First-principles data

Formula  Symmetry  Case  Functional  Result
WFe  Cmmm  -3.6% biaxial strain in the (001) plane  PBEsol  longest center-to-vertex distance in the W coordination polyhedron 3.016 angstrom; lattice strain perpendicular to the (001) planes 3.156 %
NaTaS3  R3c  -  PBE  directionally averaged hole effective mass (harmonic mean) 0.929 m0